When the reaction C2H4(g) → C2H4* (addition to dangling bonds; one C atom bonds to each site) at the two atoms of one dimer (bare Si and bare Si) on clean Si(001)-2×1 (2.36 nm² cell) is calculated with r2SCAN+rVV10, the distance between C and Si at the transition state, the shorter of two bonds the reaction forms is 2.07 angstrom, the TS bond distance C-Si, longer of the two bonds formed in the reaction is 2.86 angstrom and the lower bound on the imaginary frequency of the transition state is 142 cm^-1. We ran r2SCAN+rVV10 on the ligand transfer F* + Ga(CH3)3 → CH3* + GaF(CH3)2, which hands CH3 to a top Si atom (originally bonded to 3 O and 1 F) on α-cristobalite SiO2(101) with 4.9 F per nm² (1.63 nm² cell) and found that its C-Si separation at the saddle point (bond formed in the reaction) is 2.17 angstrom, its Ga-F separation at the saddle point (bond formed in the reaction) is 2.05 angstrom, its Ga-C separation at the saddle point (bond broken in the reaction) is 2.18 angstrom, its F-Si separation at the saddle point (bond broken in the reaction) is 1.70 angstrom and its lower bound on the imaginary frequency of the transition state is 78 cm^-1.